Mo(NMe2)4 adsorbed on Mo(110), with half a layer of O in threefold hollows (2×1), molecular adsorbate, areal density 0.89 nm⁻² | rev-vdW-DF2 | shortest bond from adsorbate Mo to surface O: 2.15 Å